{"compound": "B7P3As2Sb2", "space_group": "R3m", "method": "DFT (PBEsol)", "volume per atom [Å3/atom]": 14}
{"compound": "trigonal GaAlBAs3", "space_group": "P3m1", "method": "SOGGA11", "elastic tensor component C33 [GPa]": 197.3, "elastic tensor component C44 [GPa]": 34.16, "Poisson's ratio (Voigt–Reuss–Hill average)": 0.285, "Vickers hardness HV from an empirical formula [GPa]": 6.580, "longitudinal sound velocity vl (polycrystalline) [km/s]": 5.569, "aggregate shear-wave velocity VS [km/s]": 3.054}